First-principles data

Calculations on gaseous Co(CO)3(NO) (name: tricarbonyl(nitrosyl)cobalt) with binary-encounter-Bethe (BEB) theory on G0W0 levels//ωB97X-D3(BJ) (remark: not checked against measurements; spin-contaminated) yield an electron-impact ionization rate coefficient (Maxwellian electrons, kT = 2 eV) of 3.9e-16 m³/s, an electron-impact ionization rate coefficient (Maxwellian electrons, kT = 3 eV) of 2.6e-15 m³/s, an electron-impact ionization rate coefficient (Maxwellian electrons, kT = 5 eV) of 1.6e-14 m³/s and an electron-impact ionization rate coefficient (Maxwellian electrons, kT = 10 eV) of 8.7e-14 m³/s.
Calculations on the reaction Al(CH3CH(CH2)CH3)2(iPr-amd)* → Al(CH3CH(CH2)CH3)(iPr-amd)* + CH3CH(CH2)CH3* on Al/Cu-terminated θ-CuAl2(101) (iPr-amd: N,N'-diisopropylacetamidinate) with rev-vdW-DF2 yield a Al-C distance in the transition state (breaking bond) of 2.26 Å, a magnitude of the transition state's imaginary frequency (rigid slab) of 412 cm-1, a net Bader charge on the adsorbate in the transition state of -0.38 e and a zero-point correction to the forward barrier of -0.01 eV.
Calculations on the reaction PH2C(CH3)3(g) → PHC(CH3)3* + H* (dissociative adsorption; PHC(CH3)3 goes to the In atom and H to the As atom) at two bonded surface atoms (bare In and bare As) on InAs(110) surface without adsorbates (1.57 nm² cell) with HSE06-D3(BJ)//r2SCAN+rVV10 (remark: not checked against measurements) yield an adsorption energy before reaction (negative if bound) of -1.30 eV and a reaction energy (from the separated reactants to the product) of -0.75 eV.
With LAK on r2SCAN geometries, we obtain for a Zn atom (bonded to 5 O; 3.76 Å from the defect) at an O vacancy with one H 3.4 Å away (charge -1; as H on metal; the missing O was bonded to 2 Ga and 2 Zn; the metals nearest to the vacant site are Zn at 1.3 Å, Zn at 1.6 Å, Ga at 2.3 Å, In at 2.8 Å and Ga at 3.2 Å) in amorphous InGaZnO4 (cooled at 3 K/ps) (remark: such values missed their lab check; a learned potential made the glass; it may ionize in a larger cell; metals trap two of the electrons, and in HSE06 such forms are almost never as stable as charge +1) a quadrupole coupling C_Q of ⁶⁷Zn of 13.0 MHz.
Calculations on the aqueous conversion of [Ge(C2H4O2)(OH)3]⁻ (trigonal bipyramidal, singlet, ligand bound by 2 alcohol O) to [Ge(C2H5O2)(OH)4]⁻ (trigonal bipyramidal, singlet, ligand bound by 1 alcohol O, protonated at alcohol O) (balanced by liquid water; ligand, in any protonation state: ethylene glycol) with PBE0-D3(BJ)/SMD//B3LYP-D4 with no outer waters (remark: not checked against measurements) yield a standard Gibbs energy change at 25 °C of 26.2 kJ/mol.
With harmonic transition-state theory on optB88-vdW//rev-vdW-DF2, we obtain for the reaction Al(CH3)3I* → Al(CH3)2I* + CH3* on Al/Cu-terminated η2-CuAl(001) (axes b < c < a) (remark: the same calculation in rev-vdW-DF2 missed its lab check on barriers) a log10 of the forward rate constant in s⁻¹ (200 °C) of 9.9, a log10 of the forward rate constant in s⁻¹ (300 °C) of 10.5, a log10 of the forward rate constant in s⁻¹ (400 °C) of 10.9 and a log10 of the backward rate constant in s⁻¹ (300 °C, per site at unit coverages) of 3.9.
With HSE06, we obtain for the Sn-La pair (Sn_Hf–La_Hf) in monoclinic HfO₂ (charge 0, spin 1/2, about C1 symmetry, nucleus: Hf with 7 O at 2.00 to 2.34 Å, 2.17 Å from the atom with the most spin) (remark: the isotropic part lacks core polarization) an isotropic ¹⁷⁷Hf hyperfine coupling a of -23.4 MHz and an axial ¹⁷⁷Hf hyperfine coupling b (A∥ = a + 2b) of -0.81 MHz.
With binary-encounter-Bethe (BEB) theory on Hartree-Fock orbitals with an ωB97M-V threshold, we obtain for gaseous Si(CH2tBu)F3 (name: trifluoro(neopentyl)silane) (remark: this method missed its lab check) a peak total electron-impact ionization cross section of 17.0 Å².
Calculations on a C atom (bonded to 3 H and N; one of 2 alike) of intact adsorbed SiMe3(NMe2) on bare Si0.5Ge0.5(100), with buckled dimers (p(2×2)) (coverage 0.82 per nm²) with HSE06 ΔSCF on r2SCAN+rVV10 geometries (remark: its lab check passed, but had no case like this; one random arrangement of the alloy) yield a core-level C 1s binding energy (from the vacuum level of the adsorbate-free surface, calibrated to one measured line) of 291.03 eV.
Calculations on a Gd-for-Ce substitution (Gd_Ce) in ceria (CeO₂) with DD-RSH-CAM yield a distance from the Gd atom to its nearest neighbour, O (charge +3) of 2.21 Å, a displacement of the Gd atom from the lattice site (charge +3) of 0.41 Å, a distance from the Gd atom to its nearest neighbour, O (charge +2) of 2.23 Å, a displacement of the Gd atom from the lattice site (charge +2) of 0.37 Å, a distance from the Gd atom to its nearest neighbour, O (charge -1) of 2.42 Å and a displacement of the Gd atom from the lattice site (charge -1) of 0.00 Å.
With r2SCAN+rVV10//rev-vdW-DF2, we obtain for F atom transfer from adsorbed AlF₂ to the Al-terminated Ni₂Al₃(101̄1) surface, leaving AlF* (remark: the same calculation in rev-vdW-DF2 missed its lab check) an activation barrier from the adsorbed reactant of 0.44 eV.
With optB86b-vdW, we obtain for few-layer WSe₂ (N = 4, stacking order AbA BcB CbC BcB) (sites lettered from the bottom, anions in capitals) (remark: not checked against measurements; sensitive to the choice of valence shells) an interlayer binding energy (per interface) of 25.20 meV/Å².
With HSE06, we obtain for a S-for-C substitution (S_C) in 4H-SiC (4H polytype, charge +1, spin 1/2, on the hexagonal site of C, about Cs symmetry) a net spin on all the C atoms of 0.27 electrons, a net spin on all the S atoms of 0.03 electrons and a net spin on all the Si atoms of 0.71 electrons.
Calculations on an Au-for-C substitution (Au_C) in Si₂CN₄ (No. 41) with DD-RSH-CAM yield a highest stable charge of 1 e and a lowest stable charge of -3 e.
With HSE06, we obtain for interstitial Au in GaAl7N8 (Cm) (an ordered alloy) (remark: a lower state may be missing; not converged with the cell's size; spin-orbit coupling matters here, and is left out; less sure for a partly filled d or f shell; the host's gap may be too narrow; this method missed its lab check) a transition level above valence band (+1/-1) of 4.34 eV and a transition level below conduction band (+1/-1) of 0.89 eV.
Calculations on an O atom (bonded to 4 In; 2.99 Å from the defect) at interstitial H (charge -1; as a hydroxyl; nearest metals In at 2.4 Å, In at 2.7 Å, In at 2.7 Å, In at 2.8 Å and Zn at 2.8 Å) in non-crystalline In-Zn oxide of metal composition In:Zn = 2:1 with LAK on r2SCAN geometries (remark: such values missed their lab check; a learned potential made the glass; the structure isn't a minimum in HSE06; it may ionize in a larger cell; metals trap two of the electrons, and in HSE06 such forms are almost never as stable as charge +1) yield a quadrupole coupling C_Q of ¹⁷O of -1.02 MHz.
Calculations on an O atom (bonded to 3 In; 2.68 Å from the defect) at an O vacancy (charge +2; the missing O was bonded to 2 In and 2 Zn; nearest metals In at 2.1 Å, Zn at 2.4 Å, In at 2.6 Å, Zn at 2.8 Å and Zn at 2.8 Å) in amorphous In-Ga-Zn oxide (In:Ga:Zn = 5:1:3) with LAK on r2SCAN geometries (remark: such values missed their lab check; a learned potential made the glass; includes a lasting rearrangement of the glass) yield a quadrupole coupling C_Q of ¹⁷O of 4.43 MHz.
Calculations on the protolytic elimination of HF from RuF₅ + HBr to form RuBrF₄ in the gas phase with CCSD(T)//ωB97X-D3(BJ) (remark: the same calculation in ωB97M-V missed its lab check on transition metals' reaction enthalpies) yield a reaction enthalpy at 298 K of -99.3 kJ/mol.
With rev-vdW-DF2, we obtain for the reaction Co(iPr-dad)2* → Co(iPr-dad)* + iPr-dad* on Co/Si-terminated CoSi(100) precovered with 15.4 Si per nm² (1.56 nm² cell, iPr-dad: 1,4-diisopropyl-1,4-diazabutadiene) (remark: this method missed its lab check on clean surfaces' barriers; the surface itself rearranges; the layer rearranges into a higher form than its reference, and a lower one may exist; an adsorbed state may be short-lived; the barrier may be far too high, as the path may not begin at the reactant's lowest pose; the layer is metastable; only an estimate, as no saddle converged) a reverse activation barrier from the separately adsorbed products of 3.56 eV.
Calculations on the reaction La* + 3 Cl* + PF3(g) → La vacancy + LaCl3(PF3)(g) at a top La atom (originally bonded to 8 Cl) on LaCl3(10-10) (1.96 nm² cell) with ωB97M-V//r2SCAN+rVV10 (remark: not checked against measurements) yield an overall reaction energy per atom removed of 5.03 eV.
Calculations on the reaction Si-O + NH3 → Si-NH2 + H-O of one molecule with one Si-O bond in Y₂Si₂O₇ in non-crystalline form (at one 1.67 Å bond picked as typical, with the attacked Si bonded to 4 O, and the leaving O to 2 Si at an angle of 123° to the bond) with transition-state theory on r2SCAN+rVV10 (remark: not checked against measurements; a learned potential made the glass; other bonds change too; the search is unsure in glasses with a metal; rough, as the saddle's unstable mode wasn't resolved; no tunnelling or back reaction) yield a log10 of the rate per bond in s⁻¹ (in equilibrium with the gas at 1 bar, 400 °C) of -16.4 and a log10 of the rate per bond in s⁻¹ (in equilibrium with the gas at 1 bar, 900 °C) of -7.5.
Calculations on the band of the bend of OH bonded to Si (mixed with the Si-O stretch of OH bonded to Si; motion of the slab's own bonds; the lower in wavenumber of 2 such; 3 modes per cell) at the reacting site after the step B-O-H* + HfCl4 → B-O-HfCl3* + HCl (earlier: BCl3 binds at O-H and loses Cl as HCl, then H2O replaces the grafted group's Cl with OH, releasing HCl (twice)) on (101) surface of α-cristobalite SiO₂ with 4.9 Q³ silanols/nm² (1.6 nm² cell) with r2SCAN+rVV10 (remark: the product may have lower forms) yield a share of the named motion in the band of 45 %.
Calculations on the reaction Rh(CH2CHCH2)(CO)2* + H* → Rh(CO)2* + CH3CHCH2* on Rh(211) precovered with 11.2 H per nm² (1.07 nm² cell) with r2SCAN+rVV10//rev-vdW-DF2 (remark: the same calculation in rev-vdW-DF2 missed its lab check on clean surfaces' barriers; the layer rearranges into a higher form than its reference, and a lower one may exist; the barrier may be too low, as DFT didn't follow the whole path; DFT didn't follow the whole path; the slab's lower magnetic state isn't used) yield an activation barrier from the separately adsorbed reactants of 0.97 eV.
With RPBE, we obtain for BAs (No. 216) (under a constant hydrostatic pressure of 4 GPa, in tension along [100], other stresses relaxed, stress and strain counted from the hydrostatic state) (remark: not checked against measurements) an ideal tensile strength (first peak of the true stress) of 51.1 GPa and an engineering tensile strain at the peak stress of 32.5 %.